Ru-Al compound RuAl$_6$ (Cmcm, No. 63), $\mathrm{Pd_{Al}}$ (site 3 of 3), 1/24 substitution by r²SCAN → density of states within about 0.4 eV of the Fermi level 0.257 states/eV per atom
Ba$_2$CuO$_3$ (barium copper oxide) (Immm, No. 71), $\mathrm{N_{O}}$ (next to 1 Cu), dopant: N, 16.7% by r²SCAN → density of states within about 0.4 eV of the Fermi level 0.280 states/eV per atom
Hf$_2$ZnC (hafnium zinc carbide) (R$\bar{3}$m, No. 166) by r2SCAN+SOC → density of states within about 0.4 eV of the Fermi level 0.388 states/eV per atom
Pd$_2$AsSe (P2$_1$/c, No. 14) by GGA-PBEsol → density of states within about 0.4 eV of the Fermi level 0.482 states/eV per atom
LiYbW$_2$O$_8$ (lithium ytterbium tungsten oxide) (P2/c, No. 13) by GGA-PBEsol → density of states within about 0.4 eV of the Fermi level 1.471 states/eV per atom
B2 RuAl, $\mathrm{Co_{Ru}}$, 1/16 substitution by HSEsol → density of states within about 0.4 eV of the Fermi level 0.530 states/eV per atom
Pt2Bi3Te (P-3), Br substituting for Te, 1 in 6 by BEEF-vdW → density of states within about 0.4 eV of the Fermi level 0.496 states/eV per atom
Ti$_4$WAl$_2$C$_3$ (titanium tungsten aluminum carbide) (R3m, No. 160), $\mathrm{W_{Al}}^{0}$ (next to 6 Al and 6 Ti), supercell of 40 atoms by r2SCAN+SOC → density of states within about 0.4 eV of the Fermi level 0.411 states/eV per atom